First-principles data

| Compound | Space group | Theory | Result |
|---|---|---|---|
| Ti2Re4Fe7 | R-3m | DFT-LDA | density 13.26 g/cm³; states at Fermi level 1.09 per eV per atom |
| BaVF4 | Cmc21 | r2SCAN+U | density 4.72 g/cm³; energy above competing phases -9 meV/atom |